amorphous ternary oxide containing gallium and zinc in a mole ratio of 2 to 1, O atom (neighbours Ga at 1.85 Å (which has 4 O), Ga at 1.85 Å (4 O), Zn at 2.02 Å (4 O)), non-defective cell, melt-quench realization 4
functional: r2SCAN
remark: not checked against measurements; a learned potential made the glass
initial-state O 1s binding-energy shift (relative to its element's mean in the defect-free film): -0.03 eV

amorphous In-Ga oxide (In:Ga = 1:5), O atom (bonded to 3 Ga; 2.85 Å from the defect) at an O vacancy with one H 2.8 Å away (charge -1; as H on metal; the missing O was bonded to 3 Ga; the metals nearest to the vacant site are Ga at 1.5 Å, Ga at 1.7 Å, Ga at 2.2 Å, Ga at 3.2 Å and Ga at 3.3 Å)
functional: r2SCAN
remark: not checked against measurements; a learned potential made the glass; metals trap two of the electrons, and in HSE06 such forms are almost never as stable as charge +1; without the cell's charged background, about 0.2 eV higher per unit of positive charge; with the core hole its sign may differ
initial-state O 1s binding-energy shift (relative to its element's mean in the defect-free film): -0.10 eV
initial-state O 1s binding-energy shift (relative to the same atom without the defect): 0.18 eV

amorphous ternary oxide containing indium and gallium in a mole ratio of 1 to 2, O atom (bonded to 1 In and 2 Ga; 2.49 Å from the defect) at interstitial H (charge -1; as H on metal; nearest metals In at 1.8 Å, Ga at 1.9 Å, Ga at 2.6 Å, In at 2.7 Å and Ga at 3.2 Å)
functional: r2SCAN
remark: not checked against measurements; a learned potential made the glass; usually not the lowest form at this charge; without the cell's charged background, about 0.2 eV higher per unit of positive charge; with the core hole its sign may differ
initial-state O 1s binding-energy shift (relative to its element's mean in the defect-free film): -0.24 eV
initial-state O 1s binding-energy shift (relative to the same atom without the defect): -0.12 eV

amorphous multicomponent oxide with In, Ga and Zn cations in a mole ratio of 3:2:1, O atom (bonded to 1 In, 1 Ga and 1 Zn; 2.54 Å from the defect) at an O vacancy holding one H (charge +1; as H on metal; the missing O was bonded to 2 In, 1 Ga and 1 Zn; nearest metals Ga at 1.9 Å, Zn at 2.1 Å, In at 2.3 Å, In at 2.7 Å and In at 3.2 Å)
functional: r2SCAN
remark: not checked against measurements; a learned potential made the glass; without the cell's charged background, about 0.2 eV higher per unit of positive charge; with the core hole its sign may differ
initial-state O 1s binding-energy shift (relative to its element's mean in the defect-free film): 0.35 eV
initial-state O 1s binding-energy shift (relative to the same atom without the defect): 0.05 eV

amorphous ternary oxide containing indium and zinc in a mole ratio of 1 to 2, O atom (bonded to 1 In and 4 Zn; to 1 In and 3 Zn without the defect; 3.03 Å from the defect) at an O vacancy holding one H (charge -1; as H on metal; the missing O was bonded to 4 Zn; nearest metals Zn at 1.7 Å, Zn at 1.8 Å, Zn at 2.3 Å, Zn at 3.2 Å and Zn at 3.4 Å)
functional: r2SCAN
remark: not checked against measurements; a learned potential made the glass; it may ionize in a larger cell; metals trap two of the electrons, and in HSE06 such forms are almost never as stable as charge +1; includes a lasting rearrangement of the glass; without the cell's charged background, about 0.2 eV higher per unit of positive charge; with the core hole its sign may differ
initial-state O 1s binding-energy shift (relative to its element's mean in the defect-free film): -0.27 eV
initial-state O 1s binding-energy shift (relative to the same atom without the defect): 0.22 eV

amorphous Ga-Zn oxide (Ga:Zn = 1:1), O atom (bonded to 2 Ga and 2 Zn; 3.78 Å from the defect) at an O vacancy (charge 0; the missing O was bonded to 2 Ga and 1 Zn; nearest metals Ga at 1.2 Å, Ga at 1.6 Å, Zn at 2.1 Å, Zn at 2.8 Å and Ga at 3.2 Å)
functional: r2SCAN
remark: not checked against measurements; a learned potential made the glass; with the core hole its sign may differ
initial-state O 1s binding-energy shift (relative to its element's mean in the defect-free film): 0.25 eV
initial-state O 1s binding-energy shift (relative to the same atom without the defect): -0.21 eV

amorphous In-Ga-Zn oxide (In:Ga:Zn = 2:1:3), O atom (bonded to 2 In and 1 Ga; 2.83 Å from the defect) at an O vacancy with two H 3.6 and 3.9 Å away (charge +2; as one H on metal and a hydroxyl; the missing O was bonded to 1 In and 3 Zn; the metals nearest to the vacant site are Zn at 1.7 Å, Zn at 2.2 Å, Zn at 2.2 Å, In at 2.5 Å and Zn at 3.0 Å)
functional: r2SCAN
remark: not checked against measurements; a learned potential made the glass; without the cell's charged background, about 0.2 eV higher per unit of positive charge; with the core hole its sign may differ
initial-state O 1s binding-energy shift (relative to its element's mean in the defect-free film): 0.19 eV
initial-state O 1s binding-energy shift (relative to the same atom without the defect): 0.13 eV

amorphous ternary oxide containing indium and gallium in a mole ratio of 3 to 1, O atom (bonded to 3 In and 1 Ga; 3.41 Å from the defect) at interstitial H (charge -1; as a hydroxyl; nearest metals In at 2.5 Å, In at 2.5 Å, In at 2.8 Å, In at 3.0 Å and In at 3.3 Å)
functional: r2SCAN
remark: not checked against measurements; a learned potential made the glass; it may ionize in a larger cell; metals trap two of the electrons, and in HSE06 such forms are almost never as stable as charge +1; includes a lasting rearrangement of the glass; without the cell's charged background, about 0.2 eV higher per unit of positive charge; with the core hole its sign may differ
initial-state O 1s binding-energy shift (relative to its element's mean in the defect-free film): 0.26 eV
initial-state O 1s binding-energy shift (relative to the same atom without the defect): -0.07 eV

amorphous multicomponent oxide with In, Ga and Zn cations in a mole ratio of 2:3:1, O atom (bonded to 2 In and 1 Ga; 3.18 Å from the defect) at interstitial H (charge +1; as a hydroxyl; nearest metals Ga at 2.5 Å, In at 2.6 Å, In at 2.6 Å, In at 2.8 Å and Zn at 3.2 Å)
functional: r2SCAN
remark: not checked against measurements; a learned potential made the glass; includes a lasting rearrangement of the glass; without the cell's charged background, about 0.2 eV higher per unit of positive charge; with the core hole its sign may differ
initial-state O 1s binding-energy shift (relative to its element's mean in the defect-free film): -0.14 eV
initial-state O 1s binding-energy shift (relative to the same atom without the defect): 0.05 eV

InGaZnO4 in the amorphous phase, O atom (bonded to 1 Ga and 2 Zn; 2.70 Å from the defect) at interstitial H (charge +1; as a hydroxyl; nearest metals Ga at 2.6 Å, In at 2.7 Å, In at 2.7 Å, Ga at 3.0 Å and Zn at 3.4 Å)
functional: r2SCAN
remark: not checked against measurements; a learned potential made the glass; includes a lasting rearrangement of the glass; without the cell's charged background, about 0.2 eV higher per unit of positive charge; with the core hole its sign may differ
initial-state O 1s binding-energy shift (relative to its element's mean in the defect-free film): -0.56 eV
initial-state O 1s binding-energy shift (relative to the same atom without the defect): -0.10 eV

amorphous ternary oxide containing gallium and zinc in a mole ratio of 1 to 5, O atom (bonded to 4 Zn; 3.87 Å from the defect) at interstitial H (charge -1; as a hydroxyl; nearest metals Zn at 2.4 Å, Zn at 2.5 Å, Zn at 2.5 Å, Zn at 2.8 Å and Zn at 3.1 Å)
functional: r2SCAN
remark: not checked against measurements; a learned potential made the glass; it may ionize in a larger cell; metals trap two of the electrons, and in HSE06 such forms are almost never as stable as charge +1; without the cell's charged background, about 0.2 eV higher per unit of positive charge; with the core hole its sign may differ
initial-state O 1s binding-energy shift (relative to its element's mean in the defect-free film): -0.27 eV
initial-state O 1s binding-energy shift (relative to the same atom without the defect): -0.16 eV

amorphous In-Ga-Zn oxide (In:Ga:Zn = 1:4:1), O atom (bonded to 2 In, 1 Ga and 1 Zn; to 1 In, 1 Ga and 1 Zn without the defect; 3.95 Å from the defect) at interstitial H (charge -1; as H on metal; nearest metals Ga at 1.7 Å, Ga at 1.8 Å, Ga at 2.6 Å, Zn at 2.7 Å and In at 3.1 Å)
functional: r2SCAN
remark: not checked against measurements; a learned potential made the glass; usually not the lowest form at this charge; without the cell's charged background, about 0.2 eV higher per unit of positive charge; with the core hole its sign may differ
initial-state O 1s binding-energy shift (relative to its element's mean in the defect-free film): 0.23 eV
initial-state O 1s binding-energy shift (relative to the same atom without the defect): 0.25 eV